Calculated properties

V₃GeC (space group Cmcm) by r2SCAN => net magnetic moment μ 0.00 μB/atom
hafnium(IV) sulfide (space group P6₃mc) by vdW-DF-cx => net magnetic moment μ 0.00 μB/atom
Np₂NiB₂N₂ (space group P4̄m2) by r2SCAN => net magnetic moment μ 0.00 μB/atom
strontium thioaluminate (space group P4/nbm) by r2SCAN => net magnetic moment μ 0.00 μB/atom
Nb₂TeSe₂O₁₂ (space group C2) by HSE06+D3 => net magnetic moment μ 0.00 μB/atom
Li3AuRe4O8F16 (space group Pmm2) by r2SCAN+rVV10 => net magnetic moment μ 0.00 μB/atom
Pb₂LaF₇ (space group P1) by r2SCAN => net magnetic moment μ 0.00 μB/atom
RhIrAs (space group F4̄3m) by r2SCANh => net magnetic moment μ 0.00 μB/atom
zinc dihydroxide (space group P3̄m1) by r2SCAN+rVV10 => net magnetic moment μ 0.00 μB/atom
Na3Ca2TaO6 (space group Fddd) by r2SCAN+rVV10 => net magnetic moment μ 0.00 μB/atom
CaBi₂O₆ (space group P3̄1m) by r2SCAN+rVV10 => net magnetic moment μ 0.00 μB/atom
NaNdTi2O6 (space group P21/m) by r2SCAN (remark: 4f moments left out) => net magnetic moment μ 0.00 μB/atom